First-principles data

r²SCAN predicts that AlCoY<sub>3</sub> [C2/m] has a states at the Fermi level per eV per atom of its element (Y 4d) of 0.69, a states at the Fermi level per eV per atom of its element (Co 3d) of 0.56 and a states at the Fermi level per eV per atom of its element (Al 3p) of 0.31.
r²SCAN+rVV10 predicts that moctezumite (UPbTe<sub>2</sub>O<sub>8</sub>) has an energy above hull of 0.0 meV/atom, a cohesive energy of 5.02 eV/atom, a density of 7.45 g/cm³ and a formation energy with spin-orbit coupling of -1.917 eV/atom. In the lab, it shows a density of 7.25 g/cm³ (moctezumite, X-ray).
r²SCAN+U gives Mn<sub>4</sub>O<sub>7</sub> [P-1] an elastic constant (C24) of -41.1 GPa, an elastic constant (C25) of -12.5 GPa, an elastic constant (C26) of -24.8 GPa, an elastic constant (C34) of -13.0 GPa, an elastic constant (C35) of 6.4 GPa and an elastic constant (C36) of 3.2 GPa.
r²SCAN predicts that CaAu6Al [P4/mmm] has a unscreened plasma energy of free electrons of 5.28 eV, a least unscreened plasma energy over polarisations of 4.33 eV, a plasmonic quality −ε1/ε2 at 633 nm of 1.4, a sunlight absorbed by an opaque piece of 27 %, a daylight through a 10 nm film of 40 % and a width of hyperbolic range of 0.00 eV.
r²SCAN gives Ga<sub>6</sub>Zr<sub>10</sub>N [P-31m] a plasma frequency of 2.38 eV, a rms Fermi velocity of 2.14 ×10⁵ m/s, a resistivity times mean free path of 20.2 ×10⁻¹⁶ Ω m², a lowest plasma frequency of 1.86 eV, a highest plasma frequency of 3.18 eV and a resistivity times mean free path along best axis of 11.8 ×10⁻¹⁶ Ω m².
r²SCAN gives the 193Ir Mössbauer spectrum of La4IrGa12 [Im-3m] an isomer shift against Ir metal (Ir) of -0.69 mm/s and a quadrupole splitting (Ir) of 0.00 mm/s.
r²SCAN predicts that V<sub>3</sub>CrSe<sub>6</sub> [R3] has an energy of formation of -0.91 eV/atom.
r²SCAN+U predicts that UY<sub>3</sub>O<sub>7</sub> [Cmcm] has a net moment of 0.09 μB/atom.
r²SCAN gives AuPtLa<sub>2</sub>Ge<sub>4</sub> [Amm2] a nearest neighbours (Pt–Ge) of 2.48 Å, a nearest neighbours (Au–Ge) of 2.50 Å, a nearest neighbours (La–Ge) of 3.25 Å and a nearest neighbours (La–Au) of 3.35 Å.
r²SCAN+U predicts that CaYFe2O6 [Pmn21] has a field gradient Vzz (Fe) of 4.25 ×10²¹ V/m² and a field gradient's asymmetry (Fe) of 0.55.
r²SCAN+rVV10 predicts that KHgUCl6 [P-31c] has an energy above hull of 122 meV/atom, a cohesive energy of 3.53 eV/atom, a density of 3.69 g/cm³ and a formation energy with spin-orbit coupling of -1.802 eV/atom.
r²SCAN+rVV10 predicts that Tl2Cu(SeO3)2 [C2/m] has a distance to the next valence band of its spin of 0.36 eV.
r²SCAN+rVV10 gives ScNaRb<sub>2</sub>At<sub>6</sub> [Fm-3m] a computed least direct gap of 2.17 eV, a computed band gap with spin-orbit coupling of 1.71 eV and a computed least direct gap with spin-orbit coupling of 1.71 eV.
r²SCAN predicts that Y3Cu4Zn4 [Immm] has a plasma frequency of 5.05 eV, a rms Fermi velocity of 5.38 ×10⁵ m/s, a resistivity times mean free path of 11.0 ×10⁻¹⁶ Ω m², a lowest plasma frequency of 4.27 eV, a highest plasma frequency of 5.41 eV and a resistivity times mean free path along best axis of 9.39 ×10⁻¹⁶ Ω m².
r²SCAN predicts that Sc12RuIn3 [P4/mmm] has a volume of 22.4 Å³/atom.
r²SCAN predicts that Ti<sub>2</sub>Sc<sub>2</sub>Ge<sub>2</sub>N [I4/mmm] has a states at the Fermi level per eV per atom of its element (Sc 3d) of 1.24, a states at the Fermi level per eV per atom of its element (Ti 3d) of 1.01, a states at the Fermi level per eV per atom of its element (Ge 4s) of 0.005, a states at the Fermi level per eV per atom of its element (Ge 4p) of 0.18 and a states at the Fermi level per eV per atom of its element (N 2p) of 0.074.
r²SCAN gives Dy<sub>2</sub>Te<sub>4</sub>O<sub>11</sub> [C2/c] an electrons per atom (filled shells, Dy 5d) of 1.2, a band centre from the valence band top (filled shells, Dy 5d) of -3.36 eV, an electrons per atom (filled shells, Te 5s) of 1.3, a band centre from the valence band top (filled shells, Te 5s) of -8.08 eV, an electrons per atom (filled shells, Te 5p) of 1.9 and a band centre from the valence band top (filled shells, Te 5p) of -4.30 eV.
r²SCAN gives ScAgBaS<sub>3</sub> [Cmcm] a hole mass (along a) of 0.46 m_e, a hole mass (along c) of 1.1 m_e and a hole mass (along b) of 2.4 m_e.
r²SCAN gives AuNiLa<sub>2</sub>N [P4/mmm] (remark: metallic, and in good metals electrons carry most of the heat) a bulk over shear modulus of 2.97, a longitudinal sound speed of 4.08 km/s, a transverse sound speed of 1.97 km/s, a mean sound speed of 2.21 km/s, a Debye temperature of 241 K and a minimum lattice thermal conductivity of 0.60 W/(m K).
r²SCAN+rVV10 predicts that NpY<sub>2</sub>Cs<sub>2</sub>Se<sub>6</sub> [C2/m] has a hole mass (along b) of 2.7 m_e and a hole mass (along a) of 6.8 m_e.
r²SCAN predicts that K2Li2HfS4 [C2/m] has a distance to the next valence band of 0.08 eV.
r²SCAN+U+rVV10 predicts that MnPbGe<sub>2</sub>Cl<sub>8</sub> [P-1] has a hole mass (at 6° from b) of 2.2 m_e, a hole mass (at 6° from the normal to the bc plane) of 6.6 m_e and a hole mass (at 2° from the normal to the ab plane) of 36 m_e.
r²SCAN predicts that AlCuPtHf [F-43m] has a mean interband ε2 from 800 to 2500 nm of 19.
HSE06 gives RbSm2CuSe4 [Cmcm] (remark: 4f levels left out) a computed band gap of 1.59 eV.
r²SCAN+rVV10 predicts that Rb3NpPu2Se6 [C2/m] has an other spins edge below the valence band top of 1.41 eV and an other spins edge above the conduction band bottom of 0.98 eV.
r²SCAN+rVV10 gives Ag<sub>2</sub>Sr<sub>3</sub>Br<sub>8</sub> [C2/m] an energy above hull of 65 meV/atom, a cohesive energy of 3.60 eV/atom and a density of 4.29 g/cm³.
r²SCAN predicts that the 193Ir nuclear gamma resonance (NGR) spectrum of SnIrHo [P-62m] has a mean isomer shift against Ir metal of 0.69 mm/s.
r²SCAN predicts that PtCr<sub>2</sub>VN [P4/mmm] has a permittivity at 633 nm (ε1) of 2.9 and a permittivity at 633 nm (ε2) of 23.
r²SCAN gives AuSc<sub>3</sub>N [Pm-3m] a mean Bader basin volume (Sc) of 11.1 Å³, a mean Bader basin volume (Au) of 37.1 Å³ and a mean Bader basin volume (N) of 13.9 Å³.
r²SCAN+rVV10 predicts that NaBiIn2Br6 [P21/c] has an electrons per atom (filled shells, Bi 6s) of 2.0, a band centre from the valence band top (filled shells, Bi 6s) of -10.16 eV, an electrons per atom (filled shells, Bi 6p) of 2.0, an electrons per atom (filled shells, In 5s) of 2.0, a band centre from the valence band top (filled shells, In 5s) of -2.18 eV and an electrons per atom (filled shells, In 5p) of 0.8.
r²SCAN predicts that Al<sub>3</sub>GaZn [P2<sub>1</sub>/m] has an electrons per atom (filled shells, Al 3p) of 2.2 and a band centre from the Fermi level (filled shells, Al 3p) of -4.59 eV.
r²SCAN gives RhCaAs<sub>2</sub> [I4/mmm] a mean Bader charge (Ca) of 1.40 e, a mean Bader charge (Rh) of -0.32 e and a mean Bader charge (As) of -0.54 e.